First-principles data

1. CaSrSi$_2$N$_2$ (space group P2$_1$/m): N12 V/N 15.9 Å3/atom
2. Al$_2$AuAgSc$_2$ (space group P3): PBEsol V/N 18.1 Å3/atom
3. Zr2VN3 (space group Immm): MACE-MPA-0 (machine-learned potential) V/N 11.3 Å3/atom
4. TaMo (space group Pmmm): r2SCAN V/N 16.7 Å3/atom
5. NiGeO$_3$ (space group R-3): PBEsol V/N 9.6 Å3/atom
6. Ta$_3$TiZrSi$_4$ (space group P2$_1$): PBEsol V/N 15.8 Å3/atom
7. Al$_4$NiIr$_2$Ru (space group P4mm): r2SCAN+rVV10 V/N 12.9 Å3/atom
8. Sn$_2$Zn$_2$CaBa (space group Cm): PBEsol V/N 26.3 Å3/atom
9. HgCd$_2$Zn$_3$Te$_6$ (space group Cm): PET-OMat-S+D3(BJ) (machine-learned potential) V/N 31.4 Å3/atom
10. ZnCd$_2$Se$_3$ (space group Cmc2$_1$): r2SCAN V/N 26.7 Å3/atom
11. ScZrRuFe (space group F-43m): MACE-MPA-0 (machine-learned potential) V/N 16.5 Å3/atom
12. Al$_2$SiSe (space group I-42d): LDA V/N 22.9 Å3/atom